Computed values

r2SCAN meta-GGA run on Al3 Co2 Pd1 Zr3(10-10) surface (P-62m, #189), 6.0 Å thick film finished: surface energy = 2.3 J/m²
r2SCAN meta-GGA run on Cu3 Sn1(11-20) surface (P63/mmc, #194), 11.0 Å thick film finished: surface energy = 1.1 J/m²
DFT (PBEsol) run on HfNb2P (Cmcm), (010) surface, 4.9 Å film finished: surface energy = 2.4 J/m²
BLYP run on Y3NiZn2Al3 (P-62m), (10-10) surface, 6.0 Å film (remark: doubtful: it includes the strain energy of another functional's geometry) finished: surface energy = 1.1 J/m²
r2SCAN+rVV10 run on Hf5Ru4Ni (P4/mmm), (110) surface, 4.5 Å film finished: surface energy = 2.4 J/m²
PET-MAD-S 1.6 (machine-learned potential) run on F4 Tl2 Zn1(100) surface (I4/mmm, #139), 10.3 Å thick film finished: surface energy = 0.4 J/m²
DFT (PBEsol) run on B4 Ba1 Pt4(001) surface (I4/m, #87), 7.0 Å thick film (remark: doubtful: this method may have relaxed the cell to another structure than the given one) finished: surface energy = 1.6 J/m²
PET-MAD-S 1.6 (machine-learned potential) run on Ag1 Au1 Ge2 La1(100) surface (I-4m2, #119), 8.7 Å thick film finished: surface energy = 1.1 J/m²
PET-OMat-S (machine-learned potential) run on CoAgAl2 (I-4m2), (100) surface, 5.5 Å film finished: surface energy = 1.4 J/m²
r2SCAN meta-GGA run on Mn1 Ru3(100) surface (Pmmn, #59), 8.3 Å thick film (remark: doubtful) finished: surface energy = 1.7 J/m²
SOGGA run on N1 O1 Zr3(0001) surface (R-3, #148), 15.6 Å thick film (remark: doubtful: it includes the strain energy of another functional's geometry) finished: surface energy = 1.9 J/m²
r2SCAN meta-GGA run on Zr2VMnGe2 (P-4m2), (001) surface, 14.1 Å film (remark: doubtful: it includes the strain energy of another functional's geometry) finished: surface energy = 2.0 J/m²
HSEsol run on Co5 Pt2(001) surface (C2/m, #12), 11.4 Å thick film (remark: doubtful: it includes the strain energy of another functional's geometry) finished: surface energy = 1.8 J/m²
DFT-LDA run on PuBi (Fm-3m), (110) surface, 11.1 Å film (remark: not the ground state; doubtful: it includes the strain energy of another functional's geometry) finished: surface energy = 1.1 J/m²
rev-vdW-DF2 run on Pb5 S3 Se2(110) surface (I4/mmm, #139), 12.0 Å thick film (remark: doubtful: it includes the strain energy of another functional's geometry) finished: surface energy = 0.4 J/m²
DFT (PBEsol) run on Heusler Rh2CuSn (Fm-3m), (110) surface, 4.3 Å film finished: surface energy = 1.8 J/m²
r2SCAN meta-GGA run on Pd4Au5 (Immm), (010) surface, 8.5 Å film finished: surface energy = 1.6 J/m²
DFT (PBEsol) run on Au4 Si1(001) surface (C2221, #20), 7.8 Å thick film finished: surface energy = 1.0 J/m²
MACE-MPA-0 (machine-learned potential) run on Sc3Se (Cmcm), (001) surface, 8.5 Å film finished: surface energy = 1.4 J/m²
r2SCAN+SOC run on Cu1 P1 Sr1(11-20) surface (P-6m2, #187), 14.1 Å thick film (remark: doubtful: it includes the strain energy of another functional's geometry) finished: surface energy = 1.0 J/m²
r2SCAN meta-GGA run on As1 K2 Pb2 Sb1(11-20) surface (P3m1, #156), 4.4 Å thick film finished: surface energy = 0.3 J/m²
PET-MAD-S 1.6 (machine-learned potential) run on simple cubic polonium(311) surface, 11.9 Å thick film finished: surface energy = 0.3 J/m²
HSEsol run on Ag4 Au4 Pt1(001) surface (I4/mmm, #139), 4.1 Å thick film (remark: doubtful: it includes the strain energy of another functional's geometry) finished: surface energy = 1.2 J/m²
r2SCAN meta-GGA run on Ga2 La1 Pd1 Pt1(100) surface (P4/nmm, #129), 8.6 Å thick film finished: surface energy = 1.2 J/m²
r2SCAN meta-GGA run on In4AlAs3Sb2 (Cm), (010) surface, 6.5 Å film finished: surface energy = 0.6 J/m²
DFT (PBEsol) run on Ca1 Sb2 Zn2(110) surface (Amm2, #38), 12.2 Å thick film (remark: doubtful: the cells may differ in a second way, such as a distortion that only some of them made, so their differences needn't come from the stated change) finished: surface energy = 0.7 J/m²
r2SCAN+D3(BJ)-ATM run on D019 WIr3(10-10) surface, 4.8 Å thick film finished: surface energy = 3.4 J/m²
HISS+SOC run on Li2 Na1 Sb1(110) surface (Fm-3m, #225), 16.7 Å thick film (remark: doubtful: it includes the strain energy of another functional's geometry) finished: surface energy = 0.5 J/m²
DFT (PBEsol) run on Ba5 P4(001) surface (Cmce, #64), 4.2 Å thick film finished: surface energy = 0.5 J/m²
HSE06 hybrid DFT run on Cl4 Cu2 K1 Li1(010) surface (I222, #23), 11.0 Å thick film finished: surface energy = 0.1 J/m²
r2SCAN+SOC run on In3 Rh2(0001) surface (P-3m1, #164), 5.5 Å thick film finished: surface energy = 1.1 J/m²
r2SCAN meta-GGA run on Co3 Mn4 Ni1(110) surface (P4/mmm, #123), 6.0 Å thick film finished: surface energy = 2.3 J/m²